{"formula": "AlN", "sg": "F-43m", "case": "in shear on (111) along [1-10], other stresses relaxed", "xc": "PBEsol", "remark": "not checked against measurements", "engineering shear strain at the peak stress [%]": 28}
{"formula": "Ga2O3", "sg": "R-3c", "case": "corundum-type structure, in shear on (0001) along [1-100], other stresses relaxed", "xc": "RPBE", "remark": "not checked against measurements", "engineering shear strain at the peak stress [%]": 17.5}
{"formula": "V2AlC", "sg": "P6_3/mmc", "case": "MAX-phase structure, in shear on (10-10) along [-12-10], other stresses relaxed", "xc": "r2SCAN", "remark": "not checked against measurements", "engineering shear strain at the peak stress [%]": 24.5}
{"formula": "AuSn", "sg": "P63/mmc", "case": "NiAs-type structure, in shear on (10-10) along [-12-10], other stresses relaxed", "xc": "r2SCAN", "remark": "not checked against measurements; in r2SCAN an instability sets in before the peak", "engineering shear strain at the peak stress [%]": 31.5}